Simulation summary

With optB88-vdW//r2SCAN+rVV10, we obtain for bis(tert-butylimido)bis(dimethylamido)molybdenum adsorbed on a full inhibitor layer of trimethoxy(propyl)silane (bound by Si(nPr)(OMe)3 → SiC5H13O2* + CH2O* + ½ H2; 2.0 per nm²), less one molecule per cell, on bare tungsten(110) (1.48 nm² cell) (remark: not checked against measurements; the reference layer relaxed to a lower form) a non-dissociative adsorption energy (negative if bound) of -1.64 eV.
Calculations on the Ru interstitial in NbC (Fm3̄m) with r²SCAN (remark: not checked against measurements) yield a solution energy of Ru relative to bulk Ru of 7.62 eV.
With HSE06 on r2SCAN geometries, we obtain for an O atom (neighbours Ga at 1.83 Å (which has 3 O), Ga at 2.04 Å (5 O), In at 2.17 Å (5 O), Zn at 2.39 Å (5 O); 3.08 Å from the defect) at an O vacancy (charge +1; the missing O was bonded to 2 Ga and 1 Zn; nearest metals Ga at 1.7 Å, Ga at 1.8 Å, Zn at 2.6 Å, Zn at 3.2 Å and Ga at 3.3 Å) in amorphous indium gallium zinc oxide with an atomic ratio of In:Ga:Zn = 1:3:6 (remark: a learned potential made the glass; this form is never the stable one in HSE06) an integrated s spin density within the atom's PAW sphere of 0.003 electrons and a p-projected spin density integrated over the atomic PAW sphere of 0.065 electrons.
Calculations on the bcc Mo(110) / one sheet of 2H-MoS2 / bcc Mo(110) junction (listed from the bottom up, matched at 6:5:6 surface cells, strained by up to 1.5%, each crystal's close-packed rows turned from the last one's by 19° then 19°, taking the sheet's zigzag rows) with PBEsol + Landauer transport (remark: the same calculation in r2SCAN missed its lab check on sharp joins of pure metals; an idealized interface) yield a RA product of 2.09 fΩ m², a mean electron reflectance of 71.6 % and a specific Landauer conductance (per unit area) of 0.3423 ×10¹⁵ S/m².